Calculated properties

Task: estimate the PBEsol result for Co3NiSi8 (Cmmm) (-1.5% (001) biaxial strain).
Answer: longest distance from Co to its first shell of neighbours 2.298 Å and strain normal to the (001) plane 1.335 %